Crystal; Space group; Functional; Density [g/cc]
C4H10O2SSn; Pnma; r2SCAN+rVV10; 2.06